First-principles data

solid Pd(C11H11N2)(acac) (C11H11N2 has SMILES Cc1cc(C)c(-c2ccccn2)[n-]1), molecular crystal, space group P21/c, 8 formula units per primitive cell by r²SCAN-D4//rev-vdW-DF2 (remark: the same calculation in rev-vdW-DF2 missed its lab check on differences between like compounds) → electronic sublimation energy (no vibrational corrections) 143.1 kJ/mol, enthalpy of sublimation at 298 K, estimated as the static sublimation energy minus 2RT 138.1 kJ/mol, D4 dispersion contribution to the static sublimation energy 86.5 kJ/mol
anatase TiO2/SnO2 (001) superlattice, 5 and 1 cation planes in turn, stress-free, space group I-4m2, the ideal anatase cell's axes a ≤ b, single domain at 0 K and fixed strain by r²SCAN+rVV10 with PBEsol's Born charges and ε∞ (remark: this method missed its lab check) → εr (E ⊥ layers, between ±1 MV/cm) 20.5, electric-field-induced polarisation along the stacking direction at 1 MV/cm 1.72 μC/cm2, energy storage density at 1 MV/cm perpendicular to the layers 0.85 J/cm³
hydroxylated rutile SnO2(110), with 4.7 terminal OH and 4.7 bridging OH per nm², ordered monolayer of the aminosilane C16H37NSi (O-H* + R-SiMe2(NMe2) → O-SiMe2R* + HNMe2, R = dodecyl), 2.33 molecules per nm², 1 per cell by BEEF-vdW on rev-vdW-DF2 geometries (remark: not checked against measurements; sensitive to the slab's thickness) → average reaction energy per adsorbate (uncoated surface and gas as reference, negative = favourable) -1.36 eV
amorphous Ga-Zn mixed oxide with a molar Ga-to-Zn ratio of 5:1, O atom (bonded to 3 Ga; 3.93 Å from the defect) at interstitial H (charge +1; as a hydroxyl; nearest metals Ga at 2.3 Å, Ga at 2.3 Å, Ga at 2.5 Å, Ga at 3.3 Å and Ga at 3.3 Å) by LAK on r²SCAN geometries (remark: such values missed their lab check; a learned potential made the glass) → ¹⁷O QCC (C_Q) 5.14 MHz
3/4-ML Cl-covered GaN(0001) (ML = one Cl per top Ga), reaction Ga* + Cl* + CH3OH(g) → Ga(OCH3)* + HCl(g) at a top Ga atom (originally bonded to 3 N and 2 Cl), 1.05 nm² cell by ωB97M-V//r²SCAN+rVV10 (remark: not checked against measurements; the polar slab has an unscreened field) → reaction energy of the ligand's uptake 0.03 eV
β-gallium oxide, complex of oxygen-site nitrogen and oxygen-site sulfur, in its lowest form at each charge by DD-r²SCAN (remark: not checked against measurements) → relaxation volume of the defect with charge +3, electron chemical potential at the VBM 14.0 Å³, defect relaxation volume in charge state +3 at EF = E_CBM 35.6 Å³, linear strain dependence of the formation energy under in-plane biaxial tension on (001), defect charge +3, Fermi level pinned at the valence band edge -72 meV/%, first derivative of the defect formation energy with respect to tensile strain, [100] uniaxial stress, q = +3, Fermi level pinned at the top of the valence band 15 meV/%
elementary step Al(CH3)2Cl(ads) → Al(CH3)2(ads) + Cl(ads) on NiAl(110) terminated by both Al and Ni, at a 1-dimethylamino-2-propoxide precoverage of 2.4 nm⁻², 1.64 nm² cell, dmap: 1-dimethylamino-2-propoxide by optB88-vdW//rev-vdW-DF2 (remark: the same calculation in rev-vdW-DF2 missed its lab check on clean surfaces' barriers; the layer has a lower arrangement that the search missed) → forward barrier Ea,fwd, referenced to the adsorbed reactant 0.28 eV
beta-silicon nitride, silicon-site silver, charge -2, spin 1/2, about Cs symmetry, nucleus: N with 2 Si at 1.63 to 1.64 Å and 1 Ag at 2.09 Å, 2.09 Å from the atom with the most spin, mean of 2 alike by HSE06 → ¹⁴N HFC principal value Aii (lowest in magnitude) 0.98 MHz, intermediate-magnitude principal value of the ¹⁴N hyperfine tensor 1.41 MHz, ¹⁴N hyperfine A-tensor eigenvalue with the largest absolute value 8.22 MHz, part of the ¹⁴N hyperfine constant a_iso due to core-electron spin polarization -2.15 MHz
bare (111)-oriented aluminum surface, ordered monolayer of the sulfonic acid C6H6O3S (R-SO3H → RSO3* + ½ H2, R = phenyl), 4.15 molecules per nm², 2 per cell by r²SCAN+rVV10 on rev-vdW-DF2 geometries (remark: not checked against measurements) → bare-substrate work function 4.15 eV
the reaction cyclo[C(CH2CH3)(SiI3)CHCHCHCH]* → (EtCp)* + SiI3* on Co/Si-terminated CoSi2(110) by RPBE//rev-vdW-DF2 (remark: not checked against measurements) → ΔE of reaction with adsorbates at infinite separation -1.01 eV
bare (111)-oriented nickel surface, ordered monolayer of the alkyne C8H6 (R-C≡CH → RCC* + ½ H2, R = phenyl), 3.85 molecules per nm², 2 per cell by rev-vdW-DF2 (remark: not checked against measurements) → average reaction energy per adsorbate (uncoated surface and gas as reference, negative = favourable) -2.22 eV, grafting energy per unit area from the vapour onto the ungrafted surface (negative = favourable) -8.5 eV/nm², bare-substrate work function 5.37 eV
NH2 adsorbed on Ru(10-15) precovered with 1.8 PhEt per nm², 1.69 nm² cell, PhEt: ethylbenzene by r²SCAN+rVV10//rev-vdW-DF2 (remark: the same calculation in rev-vdW-DF2 missed its lab check on clean surfaces; the clean surface's cell may differ in width) → ΔΔE_ads vs. clean surface (positive = weaker binding) 0.22 eV
zircon-type hafnium silicate, hafnium-site copper, net spin 4 μB at charge +1 and 3 μB at charge 0 by DD-r²SCAN (remark: the same atoms are lower as another defect; the spin is unsure; such values missed their lab check) → FWHM at 0 K of the luminescence from electron capture by a centre of charge +1 0.54 eV
gaseous Mg(NHMe)(NEtMe), name: (ethylmethylamido)(methylamido)magnesium by binary-encounter-Bethe (BEB) theory on G0W0 levels//ωB97X-D3(BJ) (remark: not checked against measurements) → electron ionization (EI) cross-section peak energy 70 eV
reaction H2* → 2 H* on Al-terminated Al3Ti(110) precovered with 8.6 CH3 per nm², 1.4 nm² cell by rev-vdW-DF2 (remark: not checked against measurements; the surface itself rearranges; the layer rearranges into a lower form than its reference; the layer has a lower arrangement that the search missed; the layer is metastable) → ΔE of reaction with adsorbates at infinite separation -0.51 eV
amorphous In-Zn mixed oxide with a molar In-to-Zn ratio of 1:2, In atom (bonded to 4 O; 3.62 Å from the defect) at an O vacancy (charge 0; the missing O was bonded to 1 In and 3 Zn; nearest metals Zn at 1.6 Å, In at 1.6 Å, Zn at 2.2 Å, Zn at 2.8 Å and In at 3.3 Å) by HSE06 on r²SCAN geometries (remark: such values missed their lab check, which had only other elements; a learned potential made the glass; it may ionize in a larger cell) → ¹¹⁵In quadrupolar coupling constant C_Q -195 MHz